diffusion Monte Carlo on cohesion (with LDA's fixed nodes) predicts that hieratite (F6K2Si) has a cohesive energy E_coh from diffusion quantum Monte Carlo of 4.73 eV per atom.
r²SCAN+rVV10 predicts that the (11-20) face of 27R-CSi has a surface formation energy of 3.29 J m-2. In experiments on CSi (phase not stated), the mean surface energy is 2.8 J/m² (ceramic).
r²SCAN predicts that orthoferrite SmFeO3 (Pnma) has a calculated density of 7.27 g/cm3 and an energy above the lowest-energy combination of other phases of -15 meV atom⁻¹. As measured, it has a density of 7.26 g/cm³ (orthorhombic).
r²SCAN gives body-centered cubic Ta an enthalpy of formation of 0.00 eV per atom.
a photovoltaic cell's simulation (drift-diffusion, with G0W0's gap and AMSET on r²SCAN's bands) predicts that AlCdSbTe (R3m) (light: lamp, lifetime: 1, gap: G0W0, bands: semilocal) has a light-to-electricity conversion efficiency under the lamp of 30.4 %, a Voc (lamp illumination) of 0.84 V, a short-circuit photocurrent normalised to incident optical power from the lamp of 458 mA/W and a PV cell fill factor in lamplight of 79 %.
r²SCAN gives the (1 1 2) face of CoLaSb2 (P4/nmm) a surface formation energy of 0.90 J m-2.
r²SCAN predicts that the (0 1 1) face of BeCs2O2 (P21/c) has a surface formation energy of 0.17 J m-2.
AFQMC on cohesion (with the RPA's size correction) predicts that BBrMg2N2 (C2/c) has an AFQMC atomization energy per atom of 4.671 eV per atom and a relative correlation contribution to the cohesive energy of 32 %.
r²SCAN gives Ag3Sb (Pmmn) a net magnetization of 0.00 μB per atom.
r²SCAN+U predicts that Ba2CoO4 (P21/c) has a bulk modulus of 65 GPa.
r²SCANh predicts that Ni4O8Sr (R-3m) has a net magnetization of 0.00 μB per atom.
G0W0@r²SCAN, with spin-orbit coupling where it matters, averaged at 300 K, over all directions gives HgZn3Te4 (Pmn21) (start: r²SCAN, carriers: electrons) a ⟨m_e*⟩ (G₀W₀) of 0.10 m₀.